Calculations on O_N (next to 4 Ta and 2 W) in Ta3VW2N6 (Pmm2, No. 25) (doped with 16.7% oxygen) with vdW-DF-cx yield a density of states within about 0.4 eV of the Fermi level of 0.481 states/eV per atom.